{"formula": "diamond cubic Si", "sg": "Fd-3m", "case": "In on Si's site next to interstitial Co, charge 0, spin 1, about C3v symmetry, nucleus: Si with 4 Si at 2.33 to 2.39 Å and 1 Co at 2.46 Å, 2.46 Å from the atom with the most spin, mean of 3 alike", "xc": "DD-PBE0 on HSE06 geometries", "Voronoi spin population of the atom [electrons]": 0.022}
{"formula": "m-zirconia", "case": "chlorine–scandium defect pair (Cl_O–Sc_Zr), charge -1, spin 1/2, on the O site with 3 Zr at a mean 2.09 Å, about C1 symmetry, nucleus: Zr with 7 O at 2.05 to 2.30 Å, 3.29 Å from the atom with the most spin", "xc": "r2SCAN on HSE06 geometries", "Voronoi spin population of the atom [electrons]": 0.028}
{"formula": "4H-SiC", "sg": "P63mc", "case": "F on C's site next to P on C's site, 4H polytype, charge +1, spin 1/2, on the quasi-cubic site of C and the quasi-cubic site of C, about C1 symmetry, nucleus: Si with 3 C at 1.86 to 1.88 Å, with the most spin", "xc": "HSE", "Voronoi spin population of the atom [electrons]": 0.406, "s-orbital spin population in the atom's PAW sphere [electrons]": 0.044, "p-orbital spin population in the atom's PAW sphere [electrons]": 0.165, "d-orbital spin population in the atom's PAW sphere [electrons]": 0.004}
{"formula": "HfO2", "sg": "Pca21", "case": "Ta on Hf's site next to Zr on Hf's site, charge 0, spin 1/2, about C1 symmetry, nucleus: Hf with 7 O at 2.04 to 2.25 Å, 3.52 Å from the atom with the most spin", "xc": "PBEsol on HSE06 geometries", "remark": "the electron may be partly the host's own", "Voronoi spin population of the atom [electrons]": 0.005}
{"formula": "beta-Ga2O3", "sg": "C2/m", "case": "F on O's site next to Li on Ga's site, charge +1, spin 1, on the Ga site with 4 O at a mean 1.84 Å and the O site with 3 Ga at a mean 1.91 Å, about Cs symmetry, nucleus: Ga with 6 O at 1.93 to 2.07 Å, 2.01 Å from the atom with the most spin, mean of 2 alike", "xc": "HSE", "Voronoi spin population of the atom [electrons]": -0.006, "s-orbital spin population in the atom's PAW sphere [electrons]": -0.003, "p-orbital spin population in the atom's PAW sphere [electrons]": -0.006}
{"formula": "diamond-cubic germanium", "case": "indium–sulfur defect pair (In_Ge–S_Ge), at the measured lattice, charge 0, spin 1/2, about C3v symmetry, nucleus: Ge with 3 Ge at 2.45 Å and 1 S at 2.47 Å, with the most spin, mean of 3 alike", "xc": "HSE", "remark": "the cell is far too small for this state; sensitive to the k-mesh", "Voronoi spin population of the atom [electrons]": 0.128, "s-orbital spin population in the atom's PAW sphere [electrons]": 0.016, "p-orbital spin population in the atom's PAW sphere [electrons]": 0.058}
{"formula": "HZO", "sg": "Pc", "case": "strontium-on-hafnium substitution, polar orthorhombic phase, Hf and Zr in alternate (001) planes, charge -1, spin 1/2, about C1 symmetry, nucleus: Hf with 7 O at 2.03 to 2.26 Å, 2.08 Å from the atom with the most spin", "xc": "HSE", "remark": "this charge is never the stable one", "Voronoi spin population of the atom [electrons]": -0.014, "s-orbital spin population in the atom's PAW sphere [electrons]": -0.001, "p-orbital spin population in the atom's PAW sphere [electrons]": -0.001, "d-orbital spin population in the atom's PAW sphere [electrons]": -0.013}
{"formula": "wurtzite gallium nitride", "sg": "P6₃mc", "case": "manganese–nitrogen defect pair (Mn_Ga–Nᵢ), charge 0, spin 5/2, about C1 symmetry, nucleus: Mn with 5 N at 1.89 to 2.07 Å, part of the defect and with the most spin", "xc": "PBEsol on HSE06 geometries", "remark": "a state with opposed spins is lower; not HSE06's ground state", "Voronoi spin population of the atom [electrons]": 3.584}
{"formula": "zinc-blende gallium arsenide", "case": "gallium–hydrogen defect pair (Ga_As–Hᵢ), charge 0, spin 1/2, about Cs symmetry, nucleus: Ga with 4 As at 2.45 to 2.46 Å, 6.08 Å from the atom with the most spin", "xc": "DD-PBE0 on HSE06 geometries", "Voronoi spin population of the atom [electrons]": 0.022}
{"formula": "zinc-blende gallium phosphide", "sg": "F-43m", "case": "oxygen–tellurium defect pair (O_P–Te_P), charge +1, spin 1/2, about C1 symmetry, nucleus: P with 4 Ga at 2.32 to 2.37 Å, 2.37 Å from the atom with the most spin", "xc": "r2SCAN on HSE06 geometries", "remark": "this charge is never the stable one", "Voronoi spin population of the atom [electrons]": 0.056}
{"formula": "hafnium silicate", "sg": "I4₁/amd", "case": "silicon–silicon defect pair (Si_Hf–Si_Hf), charge +1, spin 1/2, about C1 symmetry, nucleus: Si with 4 O at 1.59 to 1.68 Å, part of the defect, 3.97 Å from the atom with the most spin", "xc": "DD-PBE0 on HSE06 geometries", "Voronoi spin population of the atom [electrons]": 0.000}
{"formula": "cassiterite (tin dioxide)", "case": "cadmium-on-tin substitution, charge 0, spin 1, about D2h symmetry, nucleus: Sn with 6 O at 2.06 to 2.07 Å, 4.21 Å from the atom with the most spin, mean of 8 alike", "xc": "PBEsol on HSE06 geometries", "Voronoi spin population of the atom [electrons]": 0.000}